rhombohedral Ti4TaC5 in R-3m
functional: GFN1-xTB (tight binding)
lowest zone-center optical phonon frequency (negative if imaginary): 103.7 cm^-1

tetragonal P2Pd in I4/mmm
functional: PBE+D3(BJ)
lowest zone-center optical phonon frequency (negative if imaginary): -202.2 cm^-1

rhombohedral PbSnTe2 in R-3m
functional: DFT (LDA)
lowest zone-center optical phonon frequency (negative if imaginary): 33.18 cm^-1

tetragonal Mg3HfSn2O9 in P4/mmm
functional: SevenNet-l3i5 (machine-learned potential)
lowest zone-center optical phonon frequency (negative if imaginary): -274.3 cm^-1

tetragonal TiNiSi2 in P4/mmm, +3% (001) biaxial strain
functional: DFT (PBEsol)
lowest zone-center optical phonon frequency (negative if imaginary): 99.70 cm^-1

rhombohedral lithium hexafluoroaurate in R-3
functional: DFT (PBEsol)
lowest zone-center optical phonon frequency (negative if imaginary): 106.3 cm^-1

fluorite CdF2 in Fm-3m, -2% biaxial strain in the (111) plane
functional: DFT (PBE)
lowest zone-center optical phonon frequency (negative if imaginary): 176.8 cm^-1
average high-frequency dielectric constant: 2.812
long-wavelength index of refraction (isotropic average): 1.677
signed birefringence (n_ε − n_ω): -0.009
measured: unstrained CdF2 (C1 (fluorite), Fm-3m): refractive index 1.56 (at 589 nm); unstrained CdF2 (fluorite, Fm-3m): electronic permittivity 2.4 (80 K)

trigonal Cd2Hg2S3Se in P3m1
functional: PET-OMat-S (machine-learned potential)
lowest zone-center optical phonon frequency (negative if imaginary): 24.61 cm^-1

AgAu3 in Pm-3m, on the lattice of CuAu3
functional: DFT (PBEsol)
lowest zone-center optical phonon frequency (negative if imaginary): 108.4 cm^-1

tetragonal Cd2ZnTe3 in I-4m2, -3% [001] uniaxial strain
functional: PET-OMAD-S+D3(BJ) (machine-learned potential)
lowest zone-center optical phonon frequency (negative if imaginary): 32.62 cm^-1

Al2AsSb in P3m1, -3% biaxial strain in the (0001) plane
functional: DFT (PBEsol)
lowest zone-center optical phonon frequency (negative if imaginary): 49.64 cm^-1

tetragonal ordered Ge0.25Si0.75 in P-4m2, -1.5% (001) biaxial strain
functional: GFN1-xTB (tight binding)
lowest zone-center optical phonon frequency (negative if imaginary): 98.42 cm^-1

tetragonal ordered Zr0.75Hf0.25O2 in P-4m2, +0.75% (001) biaxial strain
functional: DFT (PBEsol)
lowest zone-center optical phonon frequency (negative if imaginary): 33.99 cm^-1

zinc blende Si0.5Ge0.5 in F-43m, +1% (001) biaxial strain
functional: DFT (PBEsol)
lowest zone-center optical phonon frequency (negative if imaginary): 401.0 cm^-1

tetragonal BAlSb2 in P-4m2, +2.4% [110] uniaxial strain
functional: DFT (PBEsol)
lowest zone-center optical phonon frequency (negative if imaginary): 69.49 cm^-1

In2CrO6 in P-31m, -3% uniaxial strain along [0001]
functional: MACE-MPA-0+D3(BJ) (machine-learned potential)
lowest zone-center optical phonon frequency (negative if imaginary): 46.68 cm^-1

Sb2Te3, sheet, +1.6% uniaxial strain along a shortest lattice vector, other dimensions held
functional: DFT (LDA)
lowest zone-center optical phonon frequency (negative if imaginary): 50.05 cm^-1

trigonal Al2NP in P3m1, under +4.5% shear between [0001] and [1-100]
functional: DFT (r2SCAN)
lowest zone-center optical phonon frequency (negative if imaginary): 158.8 cm^-1

wurtzite gallium antimonide in P63mc
functional: DFT (PBE)
lowest zone-center optical phonon frequency (negative if imaginary): 39.05 cm^-1

Cd5Zn3SSe7 in R3m
functional: Stillinger-Weber (force field)
lowest zone-center optical phonon frequency (negative if imaginary): 25.93 cm^-1

rhombohedral ordered Ga0.5Al0.5Sb in R3m, +0.5% (0001) biaxial strain
functional: DFT (PBE)
lowest zone-center optical phonon frequency (negative if imaginary): 45.78 cm^-1

hexagonal Co6PtNi in P-6m2
functional: PET-OMat-S (machine-learned potential)
lowest zone-center optical phonon frequency (negative if imaginary): 101.8 cm^-1

tetragonal SrPbTi2O6 in P4mm
functional: DFT (r2SCAN)
lowest zone-center optical phonon frequency (negative if imaginary): -68.30 cm^-1

wurtzite aluminum antimonide
functional: DFT (PBEsol)
lowest zone-center optical phonon frequency (negative if imaginary): 43.69 cm^-1

orthorhombic TaMo in Cmmm, +2.25% (100) biaxial strain
functional: PET-OMat-S (machine-learned potential)
lowest zone-center optical phonon frequency (negative if imaginary): 152.3 cm^-1

orthorhombic In2GaAlP4 in Pmm2
functional: MACE-MPA-0 (machine-learned potential)
lowest zone-center optical phonon frequency (negative if imaginary): 71.68 cm^-1

1T-titanium diselenide
functional: DFT (LDA)
lowest zone-center optical phonon frequency (negative if imaginary): 144.1 cm^-1

tetragonal CdLaScO4 in I4mm
functional: SevenNet-l3i5 (machine-learned potential)
lowest zone-center optical phonon frequency (negative if imaginary): -170.5 cm^-1

Al2PAs in P-4m2, +5.4% shear strain between [100] and [001]
functional: DFT (LDA)
lowest zone-center optical phonon frequency (negative if imaginary): 118.7 cm^-1

tetragonal KCuTiN2 in P-4m2, biaxially strained by +1% in the (001) plane, cell otherwise fixed
functional: DFT (LDA)
lowest zone-center optical phonon frequency (negative if imaginary): 98.49 cm^-1

trigonal Hg6SSe5 in P3m1
functional: PET-OMat-S (machine-learned potential)
lowest zone-center optical phonon frequency (negative if imaginary): 17.12 cm^-1

tetragonal ordered InP0.2As0.8 in I-4, -2% (001) biaxial strain
functional: DFT (PBEsol)
lowest zone-center optical phonon frequency (negative if imaginary): 57.97 cm^-1